Computed values

LAK on r2SCAN geometries run on amorphous InGaZnO4 of low density (4.75 g/cm³), In atom (neighbours O at 2.07, 2.08, 2.10, 2.17 and 2.24 Å; nearest metal Ga at 2.92 Å; 2.35 Å from the defect) at an O vacancy (charge +1; the missing O was bonded to 3 In; nearest metals In at 2.0 Å, In at 2.2 Å, In at 2.3 Å, Ga at 3.3 Å and Ga at 3.7 Å) (remark: a learned potential made the glass; this form is never the stable one in HSE06) finished: s-orbital spin population in the atom's PAW sphere = 0.007 electrons, p-orbital spin population in the atom's PAW sphere = 0.001 electrons, d-orbital spin population in the atom's PAW sphere = 0.003 electrons
LAK on r2SCAN geometries run on amorphous InGaZnO_x (In/Ga/Zn molar ratio 2/3/1), In atom (neighbours O at 2.08, 2.11, 2.12, 2.13 and 2.20 Å; nearest metal Zn at 3.06 Å; 3.22 Å from the defect) at an O vacancy (charge +1; the missing O was bonded to 1 In and 2 Ga; nearest metals Ga at 1.9 Å, In at 2.6 Å, Ga at 2.8 Å, In at 3.2 Å and Ga at 3.5 Å) (remark: a learned potential made the glass; it may ionize in a larger cell; this form is never the stable one in HSE06) finished: s-orbital spin population in the atom's PAW sphere = 0.004 electrons, p-orbital spin population in the atom's PAW sphere = -0.001 electrons, d-orbital spin population in the atom's PAW sphere = 0.000 electrons
LAK on r2SCAN geometries run on amorphous oxide of Ga and Zn in the atomic ratio 5:1, O atom (neighbours Ga at 1.83 Å (which has 3 O), Zn at 1.91 Å (5 O), Zn at 1.97 Å (4 O); 3.34 Å from the defect) at an O vacancy (charge +1; the missing O was bonded to 3 Ga; nearest metals Ga at 1.8 Å, Ga at 1.9 Å, Ga at 2.5 Å, Zn at 3.1 Å and Ga at 3.4 Å) (remark: a learned potential made the glass; this form is never the stable one in HSE06) finished: s-orbital spin population in the atom's PAW sphere = 0.005 electrons, p-orbital spin population in the atom's PAW sphere = 0.061 electrons
HSE06 on r2SCAN geometries run on amorphous oxide of Ga and Zn in the atomic ratio 2:1, O atom (neighbours Ga at 1.87 Å (which has 3 O), Ga at 1.87 Å (4 O), Ga at 1.93 Å (4 O); 3.18 Å from the defect) at an O vacancy (charge +1; the missing O was bonded to 2 Ga and 1 Zn; nearest metals Zn at 1.9 Å, Ga at 1.9 Å, Ga at 2.5 Å, Ga at 3.1 Å and Ga at 3.2 Å) (remark: a learned potential made the glass; this form is never the stable one in HSE06) finished: s-orbital spin population in the atom's PAW sphere = 0.008 electrons, p-orbital spin population in the atom's PAW sphere = 0.046 electrons
HSE06 on r2SCAN geometries run on a-Ga2O3, O atom (neighbours Ga at 1.82 Å (which has 3 O), Ga at 1.87 Å (4 O), Ga at 1.99 Å (5 O); 3.69 Å from the defect) at interstitial H (charge 0; as a hydroxyl; nearest metals Ga at 2.2 Å, Ga at 2.6 Å, Ga at 2.7 Å, Ga at 2.7 Å and Ga at 2.7 Å) (remark: a learned potential made the glass; this form is never the stable one in HSE06) finished: s-orbital spin population in the atom's PAW sphere = 0.007 electrons, p-orbital spin population in the atom's PAW sphere = 0.048 electrons
LAK on r2SCAN geometries run on amorphous InGaZnO_x (In/Ga/Zn molar ratio 1/3/2), O atom (neighbours Ga at 1.83 Å (which has 4 O), Zn at 1.97 Å (3 O), In at 2.12 Å (5 O); H at 2.08 Å; 2.08 Å from the defect) at an O vacancy holding two H (charge +1; as two H on metals; the missing O was bonded to 1 In, 1 Ga and 2 Zn; nearest metals Ga at 1.7 Å, Zn at 1.9 Å, Zn at 2.3 Å, In at 2.8 Å and Zn at 3.5 Å) (remark: a learned potential made the glass; this form is never the stable one in HSE06) finished: s-orbital spin population in the atom's PAW sphere = 0.013 electrons, p-orbital spin population in the atom's PAW sphere = 0.189 electrons
HSE06 on r2SCAN geometries run on amorphous In-Ga-Zn oxide (In:Ga:Zn = 1:3:6), O atom (neighbours Zn at 1.91 Å (which has 3 O), Zn at 1.95 Å (4 O), Zn at 1.98 Å (4 O), Zn at 2.02 Å (4 O); H at 2.30 Å; 2.3 Å from the defect) at interstitial H (charge 0; as H on metal; nearest metals Zn at 1.8 Å, Zn at 1.8 Å, Ga at 2.4 Å, Ga at 2.7 Å and Zn at 3.0 Å) (remark: a learned potential made the glass; the structure isn't a minimum in HSE06; this form is never the stable one in HSE06) finished: s-orbital spin population in the atom's PAW sphere = 0.006 electrons, p-orbital spin population in the atom's PAW sphere = 0.154 electrons
HSE06 on r2SCAN geometries run on amorphous oxide of Ga and Zn in the atomic ratio 1:1, O atom (neighbours Ga at 1.83 Å (which has 3 O), Ga at 1.85 Å (4 O), Zn at 2.04 Å (4 O); 3.05 Å from the defect) at an O vacancy holding one H (charge 0; as H on metal; the missing O was bonded to 2 Ga and 1 Zn; nearest metals Ga at 1.8 Å, Ga at 2.0 Å, Zn at 2.4 Å, Ga at 3.6 Å and Ga at 3.7 Å) (remark: a learned potential made the glass; this form is never the stable one in HSE06) finished: s-orbital spin population in the atom's PAW sphere = 0.004 electrons, p-orbital spin population in the atom's PAW sphere = 0.044 electrons
LAK on r2SCAN geometries run on amorphous In-Ga-Zn oxide (In:Ga:Zn = 1:1:2), In atom (neighbours O at 2.03, 2.09, 2.13 and 2.19 Å; nearest metal In at 3.05 Å; 2.3 Å from the defect) at an O vacancy (charge +1; the missing O was bonded to 2 In and 2 Zn; nearest metals Zn at 2.0 Å, In at 2.1 Å, In at 2.3 Å, Zn at 2.4 Å and In at 3.2 Å) (remark: a learned potential made the glass; this form is never the stable one in HSE06) finished: s-orbital spin population in the atom's PAW sphere = 0.013 electrons, p-orbital spin population in the atom's PAW sphere = 0.006 electrons, d-orbital spin population in the atom's PAW sphere = 0.004 electrons
HSE06 on r2SCAN geometries run on amorphous oxide of In and Zn in the atomic ratio 1:2, O atom (neighbours Zn at 1.95 Å (which has 4 O), Zn at 2.00 Å (4 O), In at 2.20 Å (4 O), In at 2.23 Å (6 O); 3.61 Å from the defect) at an O vacancy (charge +1; the missing O was bonded to 2 In and 2 Zn; nearest metals In at 1.8 Å, Zn at 2.0 Å, In at 2.6 Å, Zn at 3.0 Å and Zn at 3.0 Å) (remark: a learned potential made the glass; this form is never the stable one in HSE06) finished: s-orbital spin population in the atom's PAW sphere = 0.005 electrons, p-orbital spin population in the atom's PAW sphere = 0.069 electrons